Simulation summary

Compound  Symmetry  Case  Theory  Result
CaFe2O4-type BaGd2O4  -  -  r2SCAN, with HSE06's ε∞  highest phonon frequency at Γ with the non-analytical term correction 571 cm^-1
Sc2Hf3BP3  P6_3/mcm  -  PBEsol  formation enthalpy -1.16 eV per atom
Mg2Mn(CN2)3  C2/m  -  r2SCAN  κ-weighted median phonon MFP (r2SCAN, BTE, 300 K) 31.4 nm; 4-phonon to total scattering rate ratio for heat-carrying modes (phonon BTE, r2SCAN, 300 K) 16.0 %
aluminum chromium telluride (AlCr2Te4)  Fd-3m  (1 1 1) slab  r2SCAN  vacuum work function 4.49 eV